Calculated properties

lone Mo adatom on 1.5% biaxially compressed W(110); PBEsol (remark: the same calculation in r2SCAN+rVV10 missed its lab check on metal adatoms); E_ads (vs. isolated atom, negative = bound) -6.193 eV
a single Rh adatom on Rh(111) with Ti in a quarter of its top layer; PBEsol (remark: the same calculation in r2SCAN+rVV10 missed its lab check on metal adatoms; the added element's arrangement is assumed); E_ads (vs. isolated atom, negative = bound) -5.609 eV
a single Ru adatom on Cu(111) with Si in a quarter of its top layer; r²SCAN+rVV10 (remark: this method missed its lab check on metal adatoms; functionals disagree on its spin; the added element's arrangement is assumed); E_ads (vs. isolated atom, negative = bound) -4.057 eV
isolated Mo atom on Ru(0001) precovered with 1/4 monolayer of N; RPBE (remark: the same calculation in r2SCAN+rVV10 missed its lab check on metal adatoms; the added element's arrangement is assumed); E_ads (vs. isolated atom, negative = bound) -4.269 eV
single platinum adatom on a bare TiN(100) surface; rev-vdW-DF2 (remark: the same calculation in r2SCAN+rVV10 missed its lab check on metal adatoms); E_ads (vs. isolated atom, negative = bound) -4.178 eV
a single Mo adatom on fcc Co(100); r²SCAN+rVV10 (remark: this method missed its lab check on metal adatoms); E_ads (vs. isolated atom, negative = bound) -2.984 eV
single Mo adatom on a pseudomorphic Nb bilayer on Mo(110); RPBE (remark: the same calculation in r2SCAN+rVV10 missed its lab check on metal adatoms; the added element's arrangement is assumed); E_ads (vs. isolated atom, negative = bound) -3.758 eV
a single Ir adatom on Ir(111) with Mn in a quarter of its top layer; r²SCAN+rVV10 (remark: this method missed its lab check on metal adatoms; the added element's arrangement is assumed); E_ads (vs. isolated atom, negative = bound) -5.924 eV
a single Ru adatom on Ta(110) under 3% of biaxial compression; PBEsol (remark: the same calculation in r2SCAN+rVV10 missed its lab check on metal adatoms); E_ads (vs. isolated atom, negative = bound) -7.650 eV
lone Mo atom adsorbed on Cl-covered Si(100)-2×1 (two Cl per dimer, one on each Si atom); r²SCAN+rVV10 (remark: this method missed its lab check on metal adatoms; the adatom is metastable, as it's lower once it enters or rearranges the surface; it lies within the top layers, so is no ordinary adatom); E_ads (vs. isolated atom, negative = bound) -3.021 eV
single cobalt adatom on a bare RuAl(110) surface; RPBE (remark: the same calculation in r2SCAN+rVV10 missed its lab check on metal adatoms); E_ads (vs. isolated atom, negative = bound) -3.444 eV